Simulation summary

Ir6Zn5Ge (Cmmm); r²SCAN; lattice constant a: 4.250 angstrom; length of lattice vector b: 12.75 angstrom; unit-cell edge length c: 6.009 angstrom
monoclinic CdZn3Se4 (Cm), aluminum substitutional on zinc (site 1 of 3), 1 in every 12 substituted; r²SCAN; lattice constant a: 15.17 angstrom; length of lattice vector b: 4.101 angstrom; unit-cell edge length c: 7.127 angstrom; ⟨d⟩ from the doped site to its 4 NNs: 2.439 angstrom; relative variation of the volume per atom: 1.407 %
2H-WTe2, selenium substitutional on tungsten, dopant: Se, 5.56%; r2SCAN+rVV10; lattice constant a: 3.565 angstrom; unit-cell edge length c: 14.15 angstrom; ⟨d⟩ from the doped site to its 6 NNs: 2.748 angstrom; relative variation of the volume per atom: 1.060 %
hexagonal GeSi2 (P6_3/mmc), phosphorus substitutional on silicon (next to 4 Si), 1 in every 24 substituted; r²SCAN; lattice constant a: 3.885 angstrom; unit-cell edge length c: 19.13 angstrom; ⟨d⟩ from the doped site to its 4 NNs: 2.353 angstrom; relative variation of the volume per atom: -0.396 %
rhombohedral Cs2TlTiCl6 (R-3), selenium substitutional on chlorine, 1 in every 18 substituted; r²SCAN; lattice constant a: 7.699 angstrom; unit-cell edge length c: 18.93 angstrom; mean dopant–nearest-neighbour distance: 2.297 angstrom; relative variation of the volume per atom: -0.177 %
hexagonal Hf2ZnC (P6_3/mmc); r²SCAN; lattice constant a: 3.256 angstrom; unit-cell edge length c: 14.22 angstrom
tetragonal UBiTe (P4/nmm); GGA-PBEsol; lattice constant a: 4.348 angstrom; unit-cell edge length c: 8.932 angstrom; crystal density: 11.30 g cm⁻³; ⟨dNN⟩: 3.116 angstrom; shortest interatomic distance d_min: 3.074 angstrom; vs measured: a = 4.434, c = 9.157 Å (ZrSiS type)
rhombohedral FrRb2Au3Bi2 (R-3m), germanium substitutional on bismuth, 1 in every 8 substituted; r²SCAN; lattice constant a: 6.639 angstrom; unit-cell edge length c: 22.45 angstrom; ⟨d⟩ from the doped site to its 3 NNs: 2.461 angstrom; relative variation of the volume per atom: -1.183 %
CsRbCd2P2 (P-3m1), Sb substituting for P, 1 in 8; r²SCAN; lattice constant a: 4.479 angstrom; unit-cell edge length c: 11.19 angstrom; ⟨d⟩ from the doped site to its 3 NNs: 2.752 angstrom; relative variation of the volume per atom: 3.086 %
monoclinic In2AlPSb2 (Cm), gallium substitutional on aluminum (next to 2 P and 2 Sb), 1 in every 6 substituted; r²SCAN; lattice constant a: 14.46 angstrom; length of lattice vector b: 4.362 angstrom; unit-cell edge length c: 12.38 angstrom; ⟨d⟩ from the doped site to its 4 NNs: 2.587 angstrom; relative variation of the volume per atom: 0.021 %
monoclinic Co6Cu (C2/m), gold substitutional on cobalt (next to 10 Co and 2 Cu), 1 in every 30 substituted; GGA-PBEsol; lattice constant a: 8.231 angstrom; length of lattice vector b: 2.475 angstrom; unit-cell edge length c: 7.418 angstrom; ⟨d⟩ from the doped site to its 12 NNs: 2.553 angstrom; relative variation of the volume per atom: 1.896 %
orthorhombic CaZr2TeO8 (Cmmm); r²SCAN; lattice constant a: 6.759 angstrom; length of lattice vector b: 6.889 angstrom; unit-cell edge length c: 6.605 angstrom
Ba2Pd4SbBi3 (C222), Pt substituting for Pd (site 2 of 3), 1 in 12; GGA-PBEsol; lattice constant a: 6.843 angstrom; length of lattice vector b: 6.857 angstrom; unit-cell edge length c: 10.75 angstrom; ⟨d⟩ from the doped site to its 4 NNs: 2.761 angstrom; relative variation of the volume per atom: 0.104 %
Ca4Ni (R-3m), Co substituting for Ni, 1 in 7; r²SCAN; lattice constant a: 7.874 angstrom; unit-cell edge length c: 9.653 angstrom; ⟨d⟩ from the doped site to its 6 NNs: 2.755 angstrom; relative variation of the volume per atom: -0.354 %
BaZnO2 (Pnma), N substituting for O (3-fold site), 1 in 16; r²SCAN; lattice constant a: 6.025 angstrom; length of lattice vector b: 3.500 angstrom; unit-cell edge length c: 12.42 angstrom; ⟨d⟩ from the doped site to its 3 NNs: 2.040 angstrom; relative variation of the volume per atom: 0.332 %
orthorhombic TlMnCl3 (Pnma); HSE06; lattice constant a: 9.149 angstrom; length of lattice vector b: 3.865 angstrom; unit-cell edge length c: 14.90 angstrom; crystal density: 4.611 g cm⁻³; ⟨dNN⟩: 2.649 angstrom; shortest interatomic distance d_min: 2.449 angstrom; vs measured: TlMnCl3 (phase not stated): density = 4.856 g/cm³ (298 K, from lattice constants)
orthorhombic CaAu2GeS4 (I222); r²SCAN; lattice constant a: 6.300 angstrom; length of lattice vector b: 8.715 angstrom; unit-cell edge length c: 6.992 angstrom; crystal density: 5.492 g cm⁻³; ⟨dNN⟩: 2.335 angstrom; avg. distance from Au to its 5 NNs: 2.871 angstrom
WMoS2Se2 (Pmn21), Cr substituting for W, 1 in 4; r2SCAN+rVV10; lattice constant a: 3.224 angstrom; length of lattice vector b: 12.91 angstrom; unit-cell edge length c: 5.574 angstrom; ⟨d⟩ from the doped site to its 6 NNs: 2.395 angstrom; relative variation of the volume per atom: -1.013 %
triclinic Zn3P2O8 (P-1); r²SCAN; lattice constant a: 4.938 angstrom; length of lattice vector b: 5.147 angstrom; unit-cell edge length c: 6.496 angstrom; crystal density: 4.409 g cm⁻³; ⟨dNN⟩: 1.635 angstrom; avg. distance from P to its 4 NNs: 1.541 angstrom; vs measured: Zn3P2O8 (monoclinic): density = 4 g/cm³ (288 K)
tetragonal BaSn2Ge2 (I4/mmm), calcium substitutional on barium, 1 in every 5 substituted; r²SCAN; lattice constant a: 5.114 angstrom; unit-cell edge length c: 10.76 angstrom; ⟨d⟩ from the doped site to its 16 NNs: 3.747 angstrom; relative variation of the volume per atom: -1.604 %
PtCuBi2 (P-3m1); r²SCAN; lattice constant a: 4.407 angstrom; unit-cell edge length c: 5.304 angstrom; crystal density: 12.59 g cm⁻³; ⟨dNN⟩: 2.749 angstrom; avg. distance from Cu to its 8 NNs: 2.833 angstrom
BaSr2Fe2O6 (I4/mmm); r²SCAN (remark: not the ground state); lattice constant a: 3.916 angstrom; unit-cell edge length c: 20.72 angstrom; crystal density: 5.438 g cm⁻³; ⟨dNN⟩: 2.104 angstrom; shortest interatomic distance d_min: 1.881 angstrom
tetragonal Hg2GeSiP4 (I-4); r²SCAN; lattice constant a: 5.691 angstrom; unit-cell edge length c: 10.75 angstrom
rhombohedral Ca2LaNbO6 (R3); r²SCAN; lattice constant a: 5.771 angstrom; unit-cell edge length c: 14.96 angstrom
rhombohedral Mg2Cd2S3Te (R3m), bismuth substitutional on tellurium, 1 in every 4 substituted; r²SCAN; lattice constant a: 4.190 angstrom; unit-cell edge length c: 42.02 angstrom; ⟨d⟩ from the doped site to its 4 NNs: 2.793 angstrom; relative variation of the volume per atom: 0.286 %
tetragonal Mg5In4Al (P4/mmm); r²SCAN; lattice constant a: 3.199 angstrom; unit-cell edge length c: 21.45 angstrom; crystal density: 4.598 g cm⁻³; ⟨dNN⟩: 3.098 angstrom; shortest interatomic distance d_min: 3.003 angstrom
orthorhombic MgCdZnTe3 (Imm2), selenium substitutional on tellurium (next to 2 Mg and 2 Zn), 1 in every 15 substituted; r²SCAN; lattice constant a: 4.473 angstrom; length of lattice vector b: 4.474 angstrom; unit-cell edge length c: 19.16 angstrom; ⟨d⟩ from the doped site to its 4 NNs: 2.568 angstrom; relative variation of the volume per atom: -1.527 %
tetragonal LaAu5Ga2Sn (P4/mmm), copper substitutional on gallium, 1 in every 8 substituted; r²SCAN; lattice constant a: 4.546 angstrom; unit-cell edge length c: 8.744 angstrom; ⟨d⟩ from the doped site to its 5 NNs: 2.532 angstrom; relative variation of the volume per atom: -0.442 %
δ′-Ti2N (I4_1/amd), rhodium substitutional on titanium, 1 in every 20 substituted; r²SCAN; lattice constant a: 4.131 angstrom; unit-cell edge length c: 8.787 angstrom; ⟨d⟩ from the doped site to its 3 NNs: 2.124 angstrom; relative variation of the volume per atom: -0.619 %
InGaSSe (P2/m), Cd substituting for In, 1 in 8; GGA-PBEsol; lattice constant a: 4.487 angstrom; length of lattice vector b: 3.843 angstrom; unit-cell edge length c: 10.46 angstrom; ⟨d⟩ from the doped site to its 4 NNs: 2.667 angstrom; relative variation of the volume per atom: -3.763 %
Pd5Al2 (C2/c), Ag substituting for Pd (12-fold site), 1 in 20; GGA-PBEsol; lattice constant a: 8.283 angstrom; length of lattice vector b: 12.03 angstrom; unit-cell edge length c: 5.443 angstrom; ⟨d⟩ from the doped site to its 12 NNs: 2.714 angstrom; relative variation of the volume per atom: 0.539 %
monoclinic Ta2SnO6 (C2/c); HSE06; lattice constant a: 17.27 angstrom; length of lattice vector b: 4.866 angstrom; unit-cell edge length c: 5.566 angstrom; crystal density: 8.188 g cm⁻³; ⟨dNN⟩: 1.929 angstrom; lattice angle β of the conventional cell: 91.59 °